Relaxed structures from a DFT study of Cl on C's site next to Mg on Si's site in SiC (P63mc)

They can include metastable forms and reference structures, such as a clean host or a free molecule. Learned potentials proposed many of the starting structures, and made any amorphous part.

A periodic cell (C199ClMgSi199, charge +1), relaxed in HSE06:
400
Lattice="15.3638 0 0 -7.6819 13.3055 0 0 0 20.1123" pbc="T T T"
Si 1.565 2.703 -0.001
Si 7.682 2.669 -0.002
Si 13.798 2.703 -0.001
Si 0 5.321 0
Si -1.535 7.98 -0.002
Si 1.534 7.98 -0.002
C 1.721 2.751 1.805
C 13.643 2.751 1.805
Cl 7.682 13.266 1.821
C 3.104 0.007 1.882
C 6.16 0.006 1.882
C 9.203 0.006 1.882
C 12.26 0.007 1.882
C 4.651 2.662 1.885
C 7.682 2.666 1.884
C 10.713 2.662 1.885
C 0 5.31 1.884
C 6.153 5.33 1.882
C 9.211 5.33 1.882
C 3.103 5.359 1.877
C 12.261 5.359 1.877
C -1.536 7.981 1.885
C 1.535 7.981 1.885
C 4.613 7.983 1.881
C 7.682 7.994 1.886
C 10.751 7.983 1.881
C -6.133 10.627 1.884
C -3.066 10.643 1.887
C 0 10.645 1.885
C 3.066 10.643 1.887
C 6.133 10.627 1.884
Si 3.097 1.818 2.515
Si 6.161 1.784 2.517
Si 9.202 1.784 2.517
Si 12.266 1.818 2.515
Si -1.586 4.446 2.49
Si 1.586 4.446 2.49
Si 4.619 4.441 2.511
Si 7.682 4.438 2.514
Si 10.745 4.441 2.511
Si -3.077 7.103 2.515
Si 0 7.082 2.514
Si 3.077 7.103 2.515
Si 6.147 7.095 2.517
Si 9.217 7.095 2.517
Si -4.58 9.722 2.521
Si -1.527 9.749 2.517
Si 1.527 9.749 2.517
Si 4.58 9.722 2.521
Si 7.682 9.746 2.539
Si -3.023 12.417 2.52
Si 0 12.415 2.517
Si 3.023 12.417 2.52
Si -5.853 12.261 2.64
Si 5.853 12.261 2.64
Mg 0 2.148 2.653
C 3.076 1.775 4.414
C 6.149 1.773 4.409
C 9.215 1.773 4.409
C 12.287 1.775 4.414
C -1.54 4.421 4.399
C 1.539 4.421 4.399
C 4.612 4.435 4.405
C 7.682 4.436 4.406
C 10.752 4.435 4.405
C -3.072 7.092 4.407
C 0 7.09 4.405
C 3.072 7.092 4.407
C 6.145 7.096 4.407
C 9.218 7.096 4.407
C -4.606 9.751 4.411
C -1.535 9.753 4.407
C 1.535 9.753 4.407
C 4.606 9.751 4.411
C 7.682 9.757 4.42
C -6.129 12.404 4.436
C -3.067 12.417 4.409
C 0 12.416 4.407
C 3.067 12.417 4.409
C 6.129 12.404 4.436
C 0 1.757 4.627
Si 6.153 0.004 5.035
Si 9.211 0.004 5.035
Si 4.612 2.664 5.033
Si 7.682 2.663 5.032
Si 10.752 2.664 5.033
Si 0 5.308 5.017
Si 3.069 5.312 5.028
Si 6.145 5.318 5.03
Si 9.219 5.319 5.03
Si 12.295 5.312 5.028
Si -1.534 7.975 5.029
Si 1.534 7.975 5.029
Si 4.605 7.971 5.035
Si 7.682 7.971 5.037
Si 10.759 7.971 5.035
Si -3.065 10.64 5.036
Si 0 10.641 5.032
Si 3.065 10.64 5.036
Si 0 0.018 5.072
Si 3.098 0.02 5.054
Si 12.266 0.02 5.054
Si 1.531 2.65 5.075
Si 13.832 2.65 5.075
Si 6.141 10.618 5.063
Si 9.223 10.618 5.063
C 6.146 -0.001 6.917
C 9.218 -0.001 6.917
C 4.613 2.662 6.92
C 7.682 2.661 6.917
C 10.751 2.662 6.92
C 0 5.316 6.91
C 3.074 5.32 6.916
C 6.146 5.321 6.915
C 9.218 5.321 6.915
C 12.289 5.32 6.916
C -4.609 7.98 6.917
C -1.536 7.98 6.913
C 1.536 7.98 6.913
C 4.608 7.98 6.917
C 7.682 7.98 6.919
C -3.072 10.642 6.917
C 0 10.642 6.915
C 3.072 10.642 6.917
C 6.143 10.636 6.932
C 9.22 10.636 6.932
C -4.607 13.304 6.927
C 4.606 13.304 6.927
C 7.682 13.271 6.948
C 1.556 2.668 6.956
C 13.808 2.668 6.956
Si 7.682 0.888 7.546
Si 6.147 3.548 7.546
Si 9.217 3.548 7.546
Si -1.535 6.203 7.541
Si 1.535 6.203 7.541
Si 4.607 6.205 7.545
Si 7.682 6.204 7.546
Si 10.756 6.205 7.545
Si -3.07 8.866 7.545
Si 0 8.866 7.543
Si 3.07 8.866 7.545
Si -1.535 11.53 7.546
Si 1.534 11.53 7.546
Si 1.535 0.887 7.558
Si 4.613 0.891 7.552
Si 10.75 0.891 7.552
Si 13.828 0.887 7.558
Si 0 3.546 7.555
Si 3.081 3.551 7.563
Si 12.283 3.551 7.563
Si 6.143 8.86 7.554
Si 9.221 8.86 7.554
Si -4.605 11.529 7.553
Si 4.605 11.529 7.553
Si 7.682 11.516 7.572
C 1.536 0.884 9.446
C 4.61 0.888 9.44
C 7.682 0.887 9.436
C 10.754 0.888 9.44
C 13.827 0.884 9.446
C 0 3.549 9.445
C 6.147 3.549 9.437
C 9.217 3.549 9.437
C 3.079 3.551 9.45
C 12.284 3.551 9.45
C -1.537 6.208 9.434
C 1.537 6.208 9.434
C 4.609 6.209 9.435
C 7.682 6.208 9.436
C 10.754 6.209 9.435
C -3.072 8.869 9.435
C 0 8.87 9.433
C 3.072 8.869 9.435
C 6.145 8.867 9.441
C 9.219 8.867 9.441
C -4.609 11.53 9.44
C -1.536 11.531 9.435
C 1.536 11.531 9.435
C 4.609 11.53 9.44
C 7.682 11.521 9.454
Si 3.074 -0.001 10.06
Si 6.147 0 10.057
Si 9.217 0 10.057
Si 12.29 -0.001 10.06
Si -1.538 2.663 10.059
Si 1.538 2.663 10.059
Si 4.612 2.663 10.061
Si 7.682 2.662 10.056
Si 10.751 2.663 10.061
Si -3.074 5.324 10.059
Si 0 5.323 10.056
Si 3.074 5.324 10.059
Si 6.145 5.322 10.056
Si 9.218 5.322 10.056
Si -4.608 7.981 10.057
Si -1.536 7.981 10.054
Si 1.535 7.981 10.054
Si 4.607 7.981 10.057
Si 7.682 7.98 10.059
Si -6.143 10.64 10.064
Si -3.071 10.642 10.056
Si 0 10.643 10.055
Si 3.07 10.642 10.056
Si 6.143 10.64 10.064
Si 7.682 13.302 10.063
C 0 0 11.948
C 3.074 0 11.945
C 6.147 0 11.941
C 9.217 0 11.941
C 12.29 0 11.945
C -1.537 2.662 11.945
C 1.537 2.662 11.945
C 4.612 2.662 11.945
C 7.682 2.662 11.941
C 10.752 2.662 11.945
C -3.073 5.325 11.943
C 0 5.325 11.941
C 3.073 5.325 11.943
C 6.146 5.324 11.941
C 9.218 5.324 11.941
C -4.609 7.984 11.941
C -1.536 7.984 11.94
C 1.536 7.984 11.94
C 4.608 7.984 11.941
C 7.682 7.983 11.943
C -6.144 10.644 11.948
C -3.071 10.644 11.941
C 0 10.645 11.941
C 3.071 10.644 11.941
C 6.143 10.644 11.948
Si 0 1.776 12.568
Si 3.075 1.776 12.567
Si 6.147 1.774 12.568
Si 9.216 1.774 12.568
Si 12.289 1.776 12.567
Si -1.536 4.439 12.566
Si 1.536 4.439 12.566
Si 4.61 4.437 12.568
Si 7.682 4.436 12.568
Si 10.754 4.437 12.568
Si -3.072 7.099 12.568
Si 0 7.098 12.568
Si 3.071 7.099 12.568
Si 6.145 7.097 12.569
Si 9.219 7.097 12.569
Si -4.606 9.756 12.567
Si -1.535 9.757 12.568
Si 1.535 9.757 12.568
Si 4.605 9.756 12.567
Si 7.682 9.756 12.568
Si -6.145 12.42 12.57
Si -3.07 12.418 12.567
Si 0 12.418 12.568
Si 3.069 12.418 12.567
Si 6.145 12.42 12.57
C 0 1.777 14.464
C 3.075 1.777 14.458
C 6.148 1.774 14.458
C 9.216 1.774 14.458
C 12.289 1.777 14.458
C -1.537 4.442 14.456
C 1.536 4.442 14.456
C 4.61 4.438 14.459
C 7.682 4.437 14.46
C 10.754 4.438 14.459
C -3.072 7.102 14.458
C 0 7.1 14.46
C 3.072 7.102 14.458
C 6.145 7.099 14.461
C 9.219 7.099 14.461
C -4.605 9.758 14.458
C -1.535 9.759 14.46
C 1.535 9.759 14.46
C 4.605 9.758 14.458
C 7.682 9.759 14.46
C -6.145 12.421 14.466
C -3.069 12.418 14.458
C 0 12.419 14.461
C 3.069 12.418 14.458
C 6.145 12.421 14.466
Si 0 0.005 15.074
Si 3.081 0.003 15.067
Si 6.148 0.002 15.079
Si 9.216 0.002 15.079
Si 12.282 0.003 15.067
Si -1.54 2.671 15.068
Si 1.539 2.671 15.068
Si 4.614 2.664 15.074
Si 7.682 2.663 15.079
Si 10.75 2.664 15.074
Si -3.074 5.329 15.074
Si 0 5.327 15.078
Si 3.074 5.329 15.074
Si 6.146 5.324 15.079
Si 9.217 5.324 15.079
Si -4.608 7.985 15.078
Si -1.536 7.986 15.08
Si 1.535 7.986 15.08
Si 4.608 7.985 15.078
Si 7.682 7.983 15.078
Si -6.14 10.642 15.067
Si -3.069 10.645 15.078
Si 0 10.646 15.081
Si 3.069 10.645 15.077
Si 6.14 10.642 15.067
C 0 0.006 16.995
C 3.086 0.001 16.955
C 6.148 0.002 16.967
C 9.215 0.002 16.967
C 12.277 0.001 16.955
C -1.543 2.679 16.952
C 1.542 2.679 16.952
C 4.616 2.664 16.957
C 7.682 2.664 16.965
C 10.747 2.664 16.957
C -3.075 5.334 16.956
C 0 5.327 16.964
C 3.075 5.334 16.956
C 6.147 5.327 16.965
C 9.217 5.327 16.965
C -4.608 7.988 16.966
C -1.536 7.987 16.967
C 1.536 7.987 16.967
C 4.608 7.988 16.966
C 7.682 7.987 16.967
C -6.136 10.64 16.955
C -3.07 10.646 16.966
C 0 10.646 16.968
C 3.07 10.646 16.966
C 6.136 10.64 16.955
Si 1.577 0.917 17.545
Si 13.786 0.917 17.545
Si 7.682 11.493 17.54
Si 4.62 0.895 17.59
Si 7.682 0.893 17.593
Si 10.744 0.895 17.59
Si 0 3.558 17.594
Si 3.089 3.565 17.579
Si 6.149 3.553 17.593
Si 9.215 3.553 17.593
Si 12.274 3.565 17.579
Si -1.537 6.212 17.594
Si 1.537 6.212 17.594
Si 4.611 6.213 17.591
Si 7.682 6.211 17.594
Si 10.753 6.213 17.591
Si -3.07 8.871 17.594
Si 0 8.872 17.597
Si 3.07 8.871 17.594
Si 6.143 8.866 17.59
Si 9.221 8.866 17.59
Si -4.601 11.533 17.584
Si -1.534 11.534 17.595
Si 1.533 11.534 17.595
Si 4.601 11.533 17.584
C 1.568 0.908 19.452
C 4.612 0.893 19.488
C 7.682 0.893 19.486
C 10.752 0.893 19.488
C 13.796 0.908 19.452
C 0 3.548 19.482
C 3.096 3.565 19.45
C 6.15 3.555 19.484
C 9.213 3.555 19.484
C 12.268 3.565 19.45
C -1.538 6.21 19.486
C 1.538 6.21 19.486
C 4.616 6.219 19.481
C 7.682 6.218 19.487
C 10.748 6.219 19.481
C -3.072 8.872 19.489
C 0 8.872 19.489
C 3.072 8.872 19.489
C 6.146 8.878 19.488
C 9.218 8.878 19.488
C -4.604 11.534 19.483
C -1.535 11.535 19.489
C 1.535 11.535 19.489
C 4.603 11.534 19.483
C 7.682 11.508 19.45
Si 0 0.015 19.627
Si 6.151 0.005 20.107
Si 9.212 0.005 20.107
Si 4.615 2.675 20.11
Si 10.749 2.675 20.11
Si 3.082 5.33 20.104
Si 6.148 5.328 20.107
Si 9.216 5.328 20.107
Si 12.282 5.33 20.104
Si -4.607 7.984 20.106
Si 4.607 7.984 20.106
Si 7.682 7.987 20.109
Si -6.126 10.643 20.093
Si -3.063 10.641 20.108
Si 0 10.643 20.11
Si 3.062 10.641 20.108
Si 6.126 10.643 20.093
Si -4.592 13.302 20.096
Si 4.592 13.302 20.096

A periodic cell (C199ClMgSi199, net moment 1 μB), relaxed in HSE06:
400
Lattice="15.3638 0 0 -7.6819 13.3055 0 0 0 20.1123" pbc="T T T"
Si 7.681 2.662 -0.002
Si 6.146 5.323 -0.001
Si 9.216 5.323 0
Si 4.61 7.984 -0.002
Si 7.681 7.983 -0.001
Si 10.752 7.984 -0.002
Si 6.145 10.642 -0.001
Si 9.217 10.642 -0.002
C 6.145 0 1.883
C 9.216 -0.001 1.88
C 1.537 2.66 1.881
C 4.61 2.662 1.882
C 7.679 2.662 1.883
C 10.75 2.662 1.88
C 13.824 2.66 1.879
C -0.001 5.324 1.882
C 3.074 5.323 1.884
C 6.144 5.322 1.886
C 9.215 5.323 1.885
C 12.287 5.324 1.881
C -1.539 7.986 1.88
C 1.537 7.985 1.882
C 4.609 7.983 1.885
C 7.68 7.983 1.886
C 10.752 7.984 1.883
C -3.074 10.644 1.883
C -0.001 10.645 1.882
C 3.072 10.642 1.882
C 6.144 10.642 1.884
C 9.217 10.642 1.883
C -4.608 13.303 1.879
C 4.607 13.302 1.879
C 7.681 13.302 1.88
Si -0.003 1.77 2.499
Si 3.077 1.77 2.5
Si 6.146 1.773 2.51
Si 9.214 1.772 2.508
Si 12.284 1.77 2.5
Si -1.542 4.435 2.499
Si 1.538 4.436 2.499
Si 4.61 4.435 2.511
Si 7.681 4.435 2.514
Si 10.751 4.435 2.509
Si -3.076 7.099 2.506
Si -0.002 7.103 2.499
Si 3.073 7.098 2.51
Si 6.145 7.096 2.514
Si 9.216 7.096 2.514
Si -4.61 9.757 2.512
Si -1.537 9.76 2.509
Si 1.535 9.759 2.51
Si 4.608 9.757 2.513
Si 7.681 9.757 2.514
Si -6.144 12.415 2.506
Si -3.072 12.417 2.509
Si -0.001 12.418 2.51
Si 3.069 12.416 2.507
Si 6.143 12.415 2.508
C -0.004 1.771 4.391
C 3.081 1.766 4.391
C 6.144 1.773 4.401
C 9.21 1.771 4.396
C 12.276 1.766 4.388
C -1.542 4.435 4.392
C 1.536 4.436 4.394
C 4.607 4.434 4.405
C 7.679 4.435 4.406
C 10.751 4.436 4.4
C -3.075 7.102 4.395
C -0.003 7.109 4.391
C 3.07 7.097 4.404
C 6.144 7.095 4.407
C 9.217 7.096 4.405
C -4.609 9.758 4.402
C -1.537 9.76 4.401
C 1.534 9.758 4.402
C 4.607 9.756 4.405
C 7.681 9.757 4.405
C -6.142 12.415 4.394
C -3.071 12.417 4.4
C -0.001 12.417 4.4
C 3.065 12.414 4.395
C 6.142 12.416 4.397
Si 9.215 -0.001 5.023
Si 1.549 2.647 4.976
Si 13.803 2.647 4.986
Si 4.612 2.659 5.022
Si 7.679 2.659 5.025
Si 10.742 2.658 5.016
Si -0.005 5.341 4.972
Si 3.074 5.325 5.019
Si 6.145 5.322 5.028
Si 9.216 5.322 5.028
Si 12.284 5.331 5.013
Si -1.543 7.991 5.018
Si 1.536 7.989 5.019
Si 4.609 7.984 5.026
Si 7.681 7.983 5.028
Si 10.752 7.986 5.024
Si -6.146 10.643 5.025
Si -3.074 10.645 5.023
Si -0.001 10.647 5.023
Si 3.07 10.644 5.023
Si 6.144 10.644 5.027
Si -4.607 13.297 5.02
Si -1.535 13.304 5.022
Si 4.599 13.296 5.015
Si 7.684 13.295 5.011
C 13.797 2.645 6.891
C 1.545 2.651 6.881
C 4.604 2.657 6.908
C 7.674 2.659 6.908
C 10.739 2.655 6.888
C -3.076 5.339 6.891
C -0.006 5.34 6.879
C 3.067 5.323 6.912
C 6.141 5.32 6.914
C 9.216 5.322 6.914
C -4.612 7.987 6.909
C -1.537 7.989 6.907
C 1.53 7.984 6.909
C 4.606 7.982 6.913
C 7.68 7.982 6.913
C -6.144 10.642 6.909
C -3.072 10.646 6.909
C -0.001 10.646 6.91
C 3.067 10.641 6.907
C 6.144 10.643 6.913
C -7.673 13.294 6.884
C -4.606 13.304 6.905
C -1.535 13.304 6.905
C 1.533 13.304 6.908
C 4.595 13.296 6.886
Si -0.017 3.542 7.196
Si 13.825 0.833 7.54
Si 1.531 0.864 7.527
Si 4.614 0.88 7.539
Si 7.682 0.886 7.541
Si 10.755 0.888 7.535
Si 6.144 3.544 7.546
Si 9.21 3.545 7.543
Si 3.08 3.55 7.534
Si 12.243 3.573 7.542
Si -1.556 6.221 7.523
Si 1.539 6.219 7.528
Si 4.61 6.211 7.544
Si 7.68 6.209 7.545
Si 10.748 6.216 7.547
Si -3.08 8.876 7.538
Si -0.004 8.878 7.539
Si 3.072 8.873 7.539
Si 6.145 8.87 7.544
Si 9.216 8.871 7.544
Si -4.609 11.527 7.544
Si -1.537 11.533 7.541
Si 1.536 11.534 7.541
Si 4.604 11.528 7.542
Si 7.684 11.525 7.547
C 13.832 0.665 9.344
C 12.102 3.666 9.346
C 1.536 0.826 9.41
C 4.627 0.873 9.425
C 7.685 0.885 9.433
C 10.76 0.89 9.427
C 6.142 3.545 9.436
C 9.17 3.549 9.433
Cl 0.066 3.584 9.406
C 3.109 3.568 9.419
C -1.563 6.242 9.426
C 1.541 6.238 9.434
C 4.602 6.208 9.435
C 7.672 6.21 9.434
C 10.733 6.249 9.437
C -3.083 8.882 9.431
C -0.003 8.88 9.434
C 3.072 8.867 9.431
C 6.142 8.863 9.434
C 9.214 8.869 9.434
C -4.599 11.516 9.435
C -1.534 11.53 9.433
C 1.536 11.532 9.433
C 4.586 11.488 9.432
C 7.704 11.492 9.436
Si 10.719 2.689 10.034
Si 4.615 13.262 10.033
Si 7.663 13.267 10.046
Si 9.227 0.006 10.054
Si 4.63 2.639 10.074
Si 7.668 2.659 10.058
Si 3.079 5.324 10.069
Si 6.143 5.317 10.057
Si 9.21 5.325 10.052
Si 12.243 5.324 10.051
Si -1.558 8.028 10.061
Si 1.547 8.025 10.063
Si 4.611 7.982 10.058
Si 7.679 7.982 10.056
Si 10.74 7.997 10.06
Si -6.138 10.631 10.059
Si -3.07 10.648 10.059
Si 3.066 10.636 10.058
Si 6.147 10.637 10.053
Si 0.001 10.657 10.059
Si -4.583 13.286 10.07
Si -1.525 13.301 10.056
Mg 13.531 2.488 10.159
Si -0.017 5.648 10.174
Si 2.03 2.36 10.275
C 0.005 0 11.943
C 6.149 0 11.945
C 9.223 0.002 11.942
C 12.296 0.004 11.939
C 7.686 2.66 11.945
C 10.76 2.664 11.939
C -3.074 5.328 11.944
C 3.073 5.322 11.947
C 6.146 5.324 11.943
C 9.218 5.324 11.941
C -4.61 7.989 11.946
C -1.537 7.991 11.947
C 1.537 7.992 11.948
C 4.608 7.984 11.943
C 7.681 7.984 11.942
C -6.143 10.64 11.946
C -3.068 10.642 11.945
C 0.002 10.648 11.945
C 3.073 10.645 11.944
C 6.146 10.644 11.941
C 1.533 2.663 12.009
C 4.631 2.666 11.961
C -0.004 5.341 11.971
C -4.602 13.283 11.959
C -1.531 2.668 12.156
Si -0.019 1.771 12.611
Si 3.101 1.757 12.584
Si 6.159 1.775 12.582
Si 9.228 1.778 12.568
Si 12.298 1.779 12.615
Si -1.555 4.422 12.608
Si 1.544 4.439 12.59
Si 4.62 4.434 12.58
Si 7.684 4.434 12.57
Si 10.755 4.433 12.571
Si -3.079 7.096 12.575
Si -0.001 7.13 12.606
Si 3.076 7.101 12.577
Si 6.148 7.097 12.57
Si 9.218 7.097 12.57
Si -4.609 9.76 12.576
Si -1.536 9.766 12.577
Si 1.54 9.769 12.579
Si 4.612 9.761 12.571
Si 7.682 9.758 12.57
Si -6.147 12.413 12.577
Si -3.067 12.411 12.581
Si 0.006 12.424 12.572
Si 3.082 12.425 12.569
Si 6.147 12.423 12.57
C 0.021 1.76 14.502
C 3.087 1.768 14.479
C 6.151 1.772 14.471
C 9.218 1.775 14.464
C 12.272 1.763 14.503
C 1.535 4.438 14.474
C 4.609 4.436 14.47
C 7.682 4.436 14.463
C 10.757 4.436 14.468
C -1.535 4.463 14.498
C -3.073 7.102 14.467
C 0.002 7.105 14.48
C 3.073 7.098 14.466
C 6.146 7.097 14.463
C 9.219 7.097 14.463
C -4.607 9.759 14.467
C -1.534 9.76 14.467
C 1.538 9.76 14.468
C 4.61 9.758 14.463
C 7.683 9.757 14.463
C -6.142 12.415 14.47
C -3.066 12.416 14.471
C 0.004 12.419 14.465
C 3.074 12.417 14.464
C 6.147 12.421 14.468
Si 6.15 -0.001 15.089
Si 9.222 0.002 15.083
Si -1.534 2.661 15.076
Si 1.546 2.653 15.096
Si 4.615 2.659 15.091
Si 7.686 2.661 15.085
Si 10.75 2.66 15.097
Si -3.074 5.33 15.097
Si -0.001 5.328 15.103
Si 3.074 5.323 15.091
Si 6.148 5.323 15.085
Si 9.22 5.322 15.084
Si -4.61 7.986 15.085
Si -1.541 7.989 15.092
Si 1.542 7.99 15.093
Si 4.612 7.985 15.084
Si 7.683 7.984 15.083
Si -6.145 10.644 15.086
Si -3.072 10.645 15.089
Si 0.002 10.648 15.087
Si 3.076 10.647 15.085
Si 6.147 10.647 15.084
Si -7.677 13.301 15.099
Si -4.605 13.302 15.091
Si 4.607 13.302 15.097
C 6.148 0 16.974
C 9.22 0.001 16.97
C -1.536 2.662 16.973
C 1.543 2.664 16.981
C 4.613 2.663 16.976
C 7.683 2.663 16.972
C 10.751 2.665 16.981
C 0.005 5.326 16.983
C 3.075 5.324 16.975
C 6.147 5.323 16.971
C 9.217 5.324 16.972
C 12.287 5.326 16.981
C -4.61 7.984 16.972
C -1.537 7.985 16.975
C 1.539 7.985 16.975
C 4.61 7.984 16.97
C 7.682 7.983 16.97
C -6.146 10.643 16.973
C -3.072 10.644 16.974
C 0.001 10.645 16.972
C 3.074 10.644 16.971
C 6.146 10.643 16.971
C -4.607 13.303 16.976
C 4.61 13.301 16.98
C 7.683 13.3 16.983
Si 1.537 0.886 17.601
Si 4.611 0.887 17.6
Si 7.684 0.888 17.598
Si 10.756 0.888 17.6
Si 13.828 0.888 17.599
Si 0 3.547 17.6
Si 3.076 3.549 17.603
Si 6.148 3.549 17.6
Si 12.292 3.548 17.599
Si 9.217 3.551 17.602
Si -1.538 6.21 17.602
Si 1.54 6.211 17.604
Si 4.612 6.21 17.599
Si 7.682 6.21 17.598
Si 10.752 6.211 17.602
Si -3.075 8.871 17.6
Si 0.001 8.872 17.6
Si 3.075 8.872 17.599
Si 6.147 8.87 17.598
Si 9.218 8.87 17.599
Si -4.61 11.53 17.6
Si -1.536 11.532 17.6
Si 1.538 11.533 17.598
Si 4.611 11.53 17.602
Si 7.682 11.529 17.602
C 1.537 0.886 19.492
C 4.61 0.887 19.491
C 7.682 0.888 19.49
C 10.754 0.887 19.491
C 13.827 0.886 19.491
C 0 3.548 19.492
C 3.075 3.55 19.494
C 6.146 3.55 19.491
C 12.29 3.549 19.491
C 9.216 3.55 19.493
C -1.537 6.21 19.492
C 1.538 6.211 19.494
C 4.61 6.21 19.491
C 7.681 6.21 19.491
C 10.751 6.211 19.493
C -3.075 8.87 19.491
C 0 8.871 19.49
C 3.074 8.87 19.49
C 6.145 8.869 19.49
C 9.217 8.869 19.49
C -4.61 11.53 19.491
C -1.537 11.531 19.491
C 1.537 11.531 19.489
C 4.609 11.529 19.492
C 7.681 11.528 19.493
Si 6.146 0 20.109
Si 9.218 0 20.108
Si 1.537 2.661 20.106
Si 4.611 2.662 20.109
Si 10.752 2.662 20.108
Si 13.826 2.66 20.106
Si 0 5.323 20.107
Si 3.075 5.323 20.11
Si 12.288 5.323 20.108
Si -1.538 7.985 20.107
Si 1.538 7.985 20.109
Si -3.073 10.644 20.11
Si 0 10.645 20.109
Si 3.073 10.644 20.11
Si -4.608 13.304 20.107
Si 4.608 13.304 20.107
Si 7.681 13.303 20.107
